First-principles data

compound & system & functional & remark & shortest N-Hf bond length between adsorbate and surface [Å] & shortest Si-O bond length between adsorbate and surface [Å] & largest-magnitude change in Si-N bond length on adsorption (signed) [Å] & largest-magnitude change in C-N bond length on adsorption (signed) [Å] & largest-magnitude change in C-H bond length on adsorption (signed) [Å] \\
\hline
SiH(NMe2)3 adsorbed on bare monoclinic HfO2(001) & coverage 0.95 × 10¹⁴ cm⁻², molecular state & r2SCAN+rVV10 & the surface is metastable, as it has a lower form; at best metastable, as a reacted form is lower in r2SCAN+rVV10; a bond of the surface opens & 2.19 & 1.71 & 0.293 & 0.034 & -0.010 \\